DFT results

PBEsol gives B2 NdMg an ωln of 10.5 meV, a defect-free London length λL of 67 nm, a coherence length ξ of the defect-free superconductor of 788 nm and a λ × mean-squared phonon energy of 91 meV².